DFT results

crystal  space group  method  remark  magnetic moment [μB per atom]
Li2CoTeO6  R-3  r²SCAN+U  -  0.00
Ti4GaN3  P63/mmc  DFT (r2SCAN)  -  0.00
Mo2O6·H2O  P-1  r²SCAN+rVV10  -  0.00
Sc3YGe2C  P4/mmm  DFT (r2SCAN)  -  0.00
ScZrTe2  P-6m2  DFT (PBEsol)  the magnetic order is undecided  0.11
CuC4N3  P-1  r²SCAN+D4  -  0.00
B2 TlCa  -  DFT (PBEsol)  -  0.00
SrRe2O8  P21/c  DFT (r2SCAN)  -  0.00
LaPd3  I4/mmm  r²SCAN+rVV10  -  0.00
InC2N3  Ama2  optB86b-vdW  -  0.00
Zr2Sn  P63/mmc  DFT (r2SCAN)  -  0.00
Zn2ScGe  P4/mmm  DFT (r2SCAN)  -  0.00
CdBiCsCl6  P312  r²SCAN+rVV10  -  0.00
In2PbTe4  R-3m  r²SCAN+rVV10  -  0.00
Au2Ra3  R-3m  DFT (r2SCAN)  -  0.00
RbI3Cl2  P21/m  r²SCAN+rVV10  -  0.00
Sn2RbI2F  P-3m1  r²SCAN+rVV10  -  0.00
ZrN2  I4/mcm  DFT (r2SCAN)  -  0.00
ZnSiSbAs  I212121  r²SCAN+rVV10  -  0.00
HfTeCl2  Immm  DFT (PBE)  -  0.00
Cd2La  P6/mmm  DFT (PBEsol)  -  0.00
ThRbSe4  Cmmm  r²SCAN+rVV10  -  0.00
Sc2SeSI2  Pmm2  vdW-DF-cx  -  0.00
AgLiC2  P-6m2  r²SCAN+D4  -  0.00
AlCaSi  P63/mmc  DFT (r2SCAN)  -  0.00
tetragonal SiS2  I-42d  hybrid DFT (HSE06)  -  0.00
TiCuSb  P63/mmc  DFT (r2SCAN)  -  0.34
ZrLa3Sb5  P63/mcm  r²SCAN+rVV10  -  0.00
Tl2Pd5Se4S2  C2/m  DFT (r2SCAN)  -  0.00
Hf2SeS  P-6m2  DFT (r2SCAN)  -  0.00
PbNi3KS2  R-3m  DFT (r2SCAN)  the magnetic order is undecided  0.14
Li7Ge2VO10  Cm  DFT (r2SCAN)  -  0.00